Calculated properties

PBEsol predicts that Pb2Sn2MgS5 (R3m) (at p = 6 GPa) has a volume per atom of 21.5 Å³ per atom.